DFT results

Formula  Functional  Volume expansion caused by the dopant [Å3]  Energy remaining after the dopant is removed [eV]  Unsigned residual change in volume following dopant removal [Å3]
B for Si in plane 4 (site 2, with 4 Si as neighbours) at a contact of amorphous Ti0.50Si0.50 on Si, sample 22  r2SCAN  -10.8  0.00081  0.11